With PBEsol, we obtain for Pb3S2Se in P-3m1 (+0.75% [11-20] uniaxial strain) an average strain perpendicular to the loading direction of -0.231 %.